Calculated properties

When Pb<sub>3</sub>CrO<sub>6</sub> (P2<sub>1</sub>/m) is calculated with Meep, on r²SCAN+U with the gap of HSE06, the WGP ER (λ = 248 nm) is 20.9 dB and the transmission of the wire grid at 248 nm is 53 %.
We ran Meep, on r²SCAN on Fe<sub>5</sub>Ni<sub>2</sub> (I4/mmm) and found that its WGP ER (λ = 248 nm) is 21.0 dB and its transmission of the wire grid at 248 nm is 47 %.
We ran Meep, on r²SCAN+rVV10 on La<sub>4</sub>SbTe<sub>7</sub> (P-4m2) and found that its WGP ER (λ = 248 nm) is 33.5 dB and its transmission of the wire grid at 248 nm is 45 %.
We ran Meep, on r²SCAN on GdV<sub>6</sub>Sn<sub>6</sub> (P6/mmm) and found that its WGP ER (λ = 248 nm) is 33.2 dB and its transmission of the wire grid at 248 nm is 48 %.